In4S5Br, sheet, far pair by DFT-PBEsol (remark: doubtful) -> electron affinity χ 4.46 eV